Simulation summary

Fm-3m VN (100)/R-3m ScAlCO (10-11) junction by r2SCAN+rVV10 -> minimum distance across the interface d_min 1.83 Å, interface dipole potential step ΔV 1.35 eV
(010) PZr3 surface [Cmcm, no. 63] by DFT-r2SCAN -> vacuum work function 3.84 eV
Pnma YAlO3 (100) grown on Cmc2_1 Si2N2O (110) by r2SCAN+rVV10 with HSE06 band edges -> band offset VBM(YAlO3) − VBM(Si2N2O) -0.474 eV, band offset CBM(YAlO3) − CBM(Si2N2O) 0.231 eV
C2/m HgCdO2(11-1) on I-42d CdGeAs2(110) by r2SCAN+rVV10 with HSE06 band edges -> band offset VBM(HgCdO2) − VBM(CdGeAs2) -1.26 eV, band offset CBM(HgCdO2) − CBM(CdGeAs2) 0.138 eV
Ru (0001) on rutile-type ZnF2 (100) by r2SCAN+rVV10 (remark: this method failed a lab check: a work of adhesion's change between two substrates) -> work of separation (WoS) 0.940 J/m², work of adhesion Wad (at most 2γ_metal) 0.940 J/m², contact angle 135 deg
Ir (001) on B-type pentoxide-type Nb2O5 (100) by r2SCAN+rVV10 with HSE06 band edges -> Schottky barrier Φn 1.14 eV
P42/mnm TaO2(100) on P63/mmc BN(0001) by r2SCAN+rVV10 with HSE06 band edges (remark: this method failed a lab check: a barrier's change between two metals on one substrate) -> Schottky barrier Φn 3.38 eV, Schottky barrier Φp 2.14 eV
Pm-3m KMgF3 (100) grown on R-3 La4Ti3O12 (10-14) by r2SCAN+rVV10 with HSE06 band edges -> band offset VBM(KMgF3) − VBM(La4Ti3O12) -2.74 eV, band offset CBM(KMgF3) − CBM(La4Ti3O12) 2.56 eV